{"compound": "monoclinic HfO₂", "system": "Ca–W defect pair (Ca_Hf–W_Hf), q = -1, S = 1/2, approximately C1 symmetry", "method": "r2SCAN on HSE06 geometries", "net spin on all the Ca atoms [electrons]": 0.00, "net spin on all the Hf atoms [electrons]": 0.04, "net spin on all the O atoms [electrons]": 0.23, "net spin on all the W atoms [electrons]": 0.73}
{"compound": "beta-Ga₂O₃", "system": "Ca–Li defect pair (Ca_Ga–Li_Ga), defect charge -2, S = 1/2, Ga positions (4 × O, d_avg = 1.84 Å) and (6 × O, d_avg = 2.00 Å), ~C1 point symmetry", "method": "PBEsol on HSE06 geometries", "net spin on all the Ca atoms [electrons]": 0.00, "net spin on all the Ga atoms [electrons]": -0.01, "net spin on all the Li atoms [electrons]": 0.00, "net spin on all the O atoms [electrons]": 1.01}